According to PBE0-D3(BJ)//ωB97X-D3(BJ), gaseous GeHFCl (name: chlorofluorogermyl radical) (remark: not checked against measurements) has a vertical ionization energy of 9.69 eV, an adiabatic ionization energy of 8.56 eV, a vertical electron affinity of 1.96 eV, an adiabatic electron affinity of 2.76 eV and an anion vertical detachment energy of 3.29 eV. At the PBE0-D3(BJ)//ωB97X-D3(BJ) level, gaseous Ir(MeCp)(cod) (name: (1,5-cyclooctadiene)(methylcyclopentadienyl)iridium) (remark: not checked against measurements) shows a vertical ionization energy of 6.96 eV and an adiabatic ionization energy of 6.53 eV.